Compound & Space group & System & Functional & Result \\
\hline
Ta2RuCo5 & Cmmm & - & OFR2 & electronic density of states near the Fermi level (within about 0.4 eV) 1.036 states/eV per atom \\
ScCoNiGa & F-43m & Co_Sc^{0} center, 32-atom simulation cell & r2SCAN+rVV10 & electronic density of states near the Fermi level (within about 0.4 eV) 0.353 states/eV per atom; spin polarization P close to the Fermi level 32.97 %; total magnetic moment per cell 14 μ_B; maximum local spin moment 2.211 μ_B \\
A15 V3Au & - & Co_Au center, site fraction 1/8 & v2-sregTM & electronic density of states near the Fermi level (within about 0.4 eV) 1.366 states/eV per atom \\
HfPt7 & C2/m & - & HSE06 hybrid DFT & electronic density of states near the Fermi level (within about 0.4 eV) 0.594 states/eV per atom \\
Sr2Pt3AuSi4 & P-4m2 & Hg_Au center, site fraction 1/4 & vdW-DF-cx & electronic density of states near the Fermi level (within about 0.4 eV) 0.412 states/eV per atom \\
CoPtNi3Al3 & Pm & neutral Al-on-Ni antisite (site 2 of 3), 24-atom cell & OFR2 & electronic density of states near the Fermi level (within about 0.4 eV) 0.537 states/eV per atom \\
Hf2CoNi3Si4 & P-4m2 & - & HSE06 hybrid DFT & electronic density of states near the Fermi level (within about 0.4 eV) 0.321 states/eV per atom; spin polarization P close to the Fermi level -1.00 %; maximum local spin moment 1.424 μ_B \\
InGa5N5As & Cm & - & mBEEF & electronic density of states near the Fermi level (within about 0.4 eV) 0.044 states/eV per atom \\
K2Sc2As2O & I4/mmm & Va_As^{0} center, 35-atom simulation cell & GGA-PBEsol & electronic density of states near the Fermi level (within about 0.4 eV) 0.170 states/eV per atom \\
Ti2Mo2AlC3 & P3m1 & N_C center (site 6 of 6), 5.56% N-doped & HSE06 hybrid DFT & electronic density of states near the Fermi level (within about 0.4 eV) 0.322 states/eV per atom \\
MgLa14Bi & P4/mmm & Va_La^{0} center (site 2 of 5), 32-atom simulation cell & r2SCAN meta-GGA & electronic density of states near the Fermi level (within about 0.4 eV) 1.378 states/eV per atom \\
Sr2Ir4ZnSn3 & P-4m2 & Va_Ir^{0} center (site 2 of 3), 30-atom simulation cell & r2SCAN meta-GGA & electronic density of states near the Fermi level (within about 0.4 eV) 0.449 states/eV per atom \\
In3Ga3AsSb5 & Cm & Ga_i^{0} center, 36-atom simulation cell & HSE06 hybrid DFT & electronic density of states near the Fermi level (within about 0.4 eV) 0.121 states/eV per atom \\
RbFe2Te3 & C2221 & Mn_Fe center, site fraction 1/8 & GGA-PBEsol & electronic density of states near the Fermi level (within about 0.4 eV) 0.666 states/eV per atom; spin polarization P close to the Fermi level 6.58 %; total magnetic moment per cell 0.186 μ_B; maximum local spin moment 3.088 μ_B \\
Mg4Y5Zn & P4/mmm & Ca_Y center (site 2 of 3), 10% Ca-doped & HSE06 hybrid DFT & electronic density of states near the Fermi level (within about 0.4 eV) 0.749 states/eV per atom \\
Hf6FeGe2 & P31m & - & DFT-LDA & electronic density of states near the Fermi level (within about 0.4 eV) 0.982 states/eV per atom \\